1. VNi5Zn4 (P4/mmm, No. 123): r2SCAN ε_2^inter(0.5 eV) 75, ε_2^inter(0.75 eV) 57, ε_2^inter(1 eV) 33, ε_2^inter(1.25 eV) 31, ε_2^inter(1.5 eV) 27, ε_2^inter(2 eV) 18
2. CoPdSb (P4/nmm): r2SCAN ε_2^inter(0.5 eV) 23, ε_2^inter(0.75 eV) 29, ε_2^inter(1 eV) 50, ε_2^inter(1.25 eV) 43, ε_2^inter(1.5 eV) 26, ε_2^inter(2 eV) 21
3. Mg3Ni2Si4 (C2/m): r2SCAN ε_2^inter(0.5 eV) 69, ε_2^inter(0.75 eV) 42, ε_2^inter(1 eV) 27, ε_2^inter(1.25 eV) 17, ε_2^inter(1.5 eV) 14, ε_2^inter(2 eV) 16
4. NdCoGe3 (I4mm): r2SCAN ε_2^inter(3 eV) 16, ε_2^inter(5 eV) 11
5. La2AuAl3 (P6_3/mmc, No. 194): r2SCAN ε_2^inter(0.5 eV) 76, ε_2^inter(0.75 eV) 63, ε_2^inter(1 eV) 45, ε_2^inter(1.25 eV) 31, ε_2^inter(1.5 eV) 27, ε_2^inter(2 eV) 25
6. CaAuCd (Pnma, No. 62): r2SCAN ε_2^inter(0.5 eV) 64, ε_2^inter(0.75 eV) 44, ε_2^inter(1 eV) 39, ε_2^inter(1.25 eV) 22, ε_2^inter(1.5 eV) 17, ε_2^inter(2 eV) 15
7. Ni8Ga2P (Immm, No. 71): r2SCAN ε_2^inter(0.5 eV) 85, ε_2^inter(0.75 eV) 53, ε_2^inter(1 eV) 46, ε_2^inter(1.25 eV) 37, ε_2^inter(1.5 eV) 26, ε_2^inter(2 eV) 16
8. Pd6Sn2P (P-62m, No. 189): r2SCAN ε_2^inter(0.5 eV) 29, ε_2^inter(0.75 eV) 30, ε_2^inter(1 eV) 25, ε_2^inter(1.25 eV) 27, ε_2^inter(1.5 eV) 32, ε_2^inter(2 eV) 27
9. Ag5Al2 (P-1, No. 2): r2SCAN ε_2^inter(0.5 eV) 70, ε_2^inter(0.75 eV) 37, ε_2^inter(1 eV) 21, ε_2^inter(1.25 eV) 13, ε_2^inter(1.5 eV) 11, ε_2^inter(2 eV) 13
10. CaPtP (I4_1md, No. 109): r2SCAN ε_2^inter(0.5 eV) 54, ε_2^inter(0.75 eV) 30, ε_2^inter(1 eV) 17, ε_2^inter(1.25 eV) 21, ε_2^inter(1.5 eV) 20, ε_2^inter(2 eV) 11
11. ordered TiSb0.5P0.5 (R3m, No. 160): r2SCAN ε_2^inter(3 eV) 16, ε_2^inter(5 eV) 8.2
12. CaIrIn2Ga2 (Pmma, No. 51): r2SCAN ε_2^inter(3 eV) 17, ε_2^inter(5 eV) 7.8
13. TaNb3In2C2 (P3m1): r2SCAN ε_2^inter(0.5 eV) 24, ε_2^inter(0.75 eV) 24, ε_2^inter(1 eV) 39, ε_2^inter(1.25 eV) 22, ε_2^inter(1.5 eV) 14, ε_2^inter(2 eV) 16
14. ScAgIn2 (P4/mmm, No. 123): r2SCAN ε_2^inter(3 eV) 13, ε_2^inter(5 eV) 7.7
15. Mg3Pt5 (Pbam, No. 55): r2SCAN ε_2^inter(0.5 eV) 93, ε_2^inter(0.75 eV) 63, ε_2^inter(1 eV) 44, ε_2^inter(1.25 eV) 39, ε_2^inter(1.5 eV) 33, ε_2^inter(2 eV) 22
16. Cu2Ag3Zn4 (C2/m): r2SCAN ε_2^inter(3 eV) 11, ε_2^inter(5 eV) 3.9